{"compound": "equilibrium [Zr(C2H3O2)(OH)(H2O)5]²⁺ + H2O ⇌ [Zr(C2H3O2)(OH)2(H2O)5]⁺ + H⁺ in aqueous solution", "system": "ligand, in any protonation state: acetate", "method": "ωB97M-V/C-PCM//B3LYP-D4 with no outer waters and a literature proton hydration energy", "remark": "the same calculation in ωB97M-V/SMD missed its lab check", "pKa at 25 °C": -2.5}
{"compound": "acid dissociation [Ca(SO4)(H2O)7] ⇌ [Ca(SO4)(OH)(H2O)5]⁻ + H2O + H⁺ in aqueous solution", "system": "ligand, in any protonation state: sulfate", "method": "ωB97M-V/SMD//B3LYP-D4 with no outer waters and a literature proton hydration energy", "remark": "this method missed its lab check; the method's mean absolute error on like measurements is 4.1 log units", "pKa at 25 °C": 14.6, "standard Gibbs energy of reaction at 25 °C [kJ/mol]": 83.2}
{"compound": "conversion of [Ce(C3H2O4)2(H2O)4]⁻ into [Ce(C3H2O4)2(OH)(H2O)2]²⁻ + H2O + H⁺ in aqueous solution", "system": "ligand, in any protonation state: malonate", "method": "PBE0-D3(BJ)/SMD//B3LYP-D4 with no outer waters and a literature proton hydration energy", "remark": "the same calculation in ωB97M-V/SMD missed its lab check; the method's mean absolute error on like measurements is 4.1 log units", "pKa at 25 °C": 14.2}
{"compound": "H⁺ release from aqueous [Y(SO4)(H2O)7]⁺ to form dissolved [Y(SO4)(OH)(H2O)6]", "system": "ligand, in any protonation state: sulfate", "method": "ωB97M-V/SMD//B3LYP-D4 with no outer waters and a literature proton hydration energy", "remark": "this method missed its lab check; the method's mean absolute error on like measurements is 4.1 log units", "pKa at 25 °C": 8.3, "standard Gibbs energy of reaction at 25 °C [kJ/mol]": 47.2}
{"compound": "the aqueous equilibrium [Mn(C6H5O7)(H2O)4]⁻ + H2O ⇌ [Mn(C6H5O7)(OH)(H2O)4]²⁻ + H⁺", "system": "ligand, in any protonation state: citrate", "method": "ωB97M-V/SMD//B3LYP-D4 with 12 explicit outer waters", "remark": "this method missed its lab check; the method's mean absolute error on like measurements is 1.6 log units", "pKa at 25 °C": 14.1, "standard Gibbs energy of reaction at 25 °C [kJ/mol]": 80.3}
{"compound": "proton dissociation step [Au(C2H3N3)(H2O)3]^3+ <=> [Au(C2H3N3)(OH)(H2O)2]^2+ + H^+ in water", "system": "ligand, in any protonation state: 1,2,4-triazole", "method": "DLPNO-CCSD(T)/CBS//B3LYP-D4 plus ωB97M-V/SMD solvation with no outer waters and a literature proton hydration energy", "remark": "the same calculation in ωB97M-V/SMD missed its lab check; the method's mean absolute error on like measurements is 4.4 log units", "pKa at 25 °C": -17.5}
{"compound": "solution equilibrium [Ce(NO3)(H2O)8]^3+ <=> [Ce(NO3)(OH)(H2O)6]^2+ + H2O + H^+ (water as solvent)", "system": "ligand, in any protonation state: nitrate", "method": "ωB97M-V/SMD//B3LYP-D4 with 12 explicit outer waters", "remark": "this method missed its lab check; the method's mean absolute error on like measurements is 1.6 log units", "pKa at 25 °C": -3.8, "standard Gibbs energy of reaction at 25 °C [kJ/mol]": -21.6}
{"compound": "acid–base equilibrium [Pb(C6H5N3)(H2O)4]²⁺ ⇌ H⁺ + [Pb(C6H4N3)(H2O)4]⁺ in aqueous medium", "system": "ligand, in any protonation state: benzotriazole", "method": "r²SCAN-D4/SMD//B3LYP-D4 with 12 explicit outer waters", "remark": "the same calculation in ωB97M-V/SMD missed its lab check; the method's mean absolute error on like measurements is 2.6 log units; a structure keeps a stray imaginary mode", "pKa at 25 °C": 3.9}
{"compound": "the aqueous equilibrium [Mg(C6H6O7)(H2O)3] ⇌ [Mg(C6H5O7)(H2O)3]⁻ + H⁺", "system": "ligand, in any protonation state: citrate", "method": "PBE0-D3(BJ)/SMD//B3LYP-D4 with no outer waters and a literature proton hydration energy", "remark": "the same calculation in ωB97M-V/SMD missed its lab check; the method's mean absolute error on like measurements is 4.1 log units", "pKa at 25 °C": 6.4}
{"compound": "reaction [MoO2(C6H5O2)2] + H2O ⇌ [MoO2(C6H4O2)(C6H5O2)(H2O)]⁻ + H⁺ in aqueous solution", "system": "ligand, in any protonation state: catecholate", "method": "r²SCAN-D4/SMD//B3LYP-D4 with 12 explicit outer waters", "remark": "the same calculation in ωB97M-V/SMD missed its lab check; the method's mean absolute error on like measurements is 2.6 log units", "pKa at 25 °C": 0.6}
{"compound": "reaction [Ru(C6H4O2)2(H2O)2]⁻(aq) ⇌ [Ru(C6H4O2)2(OH)(H2O)]²⁻(aq) + H⁺(aq)", "system": "ligand, in any protonation state: catecholate", "method": "ωB97M-V/C-PCM//B3LYP-D4 with no outer waters and a literature proton hydration energy", "remark": "the same calculation in ωB97M-V/SMD missed its lab check", "pKa at 25 °C": 12.6}
{"compound": "H⁺ release from aqueous [Ru(C2H3O2)2(H2O)4]⁺ to form dissolved [Ru(C2H3O2)2(OH)(H2O)3]", "system": "ligand, in any protonation state: acetate", "method": "ωB97M-V/SMD//B3LYP-D4 with no outer waters and a literature proton hydration energy", "remark": "this method missed its lab check; the method's mean absolute error on like measurements is 4.1 log units", "pKa at 25 °C": -0.4, "standard Gibbs energy of reaction at 25 °C [kJ/mol]": -2.4}
{"compound": "the aqueous equilibrium [Au(HSO4)(H2O)3]²⁺ ⇌ [Au(SO4)(H2O)3]⁺ + H⁺", "system": "ligand, in any protonation state: sulfate", "method": "r²SCAN-D4/SMD//B3LYP-D4 with 12 explicit outer waters", "remark": "the same calculation in ωB97M-V/SMD missed its lab check; the method's mean absolute error on like measurements is 2.6 log units", "pKa at 25 °C": -9.0}
{"compound": "formation of the [Hf(C3H2O4)2(OH)(H2O)2]⁻ anion by H⁺ release from aqueous [Hf(C3H2O4)2(H2O)3]", "system": "ligand, in any protonation state: malonate", "method": "ωB97M-V/SMD//B3LYP-D4 with 12 explicit outer waters", "remark": "this method missed its lab check; the method's mean absolute error on like measurements is 1.6 log units", "pKa at 25 °C": 4.2, "standard Gibbs energy of reaction at 25 °C [kJ/mol]": 23.8}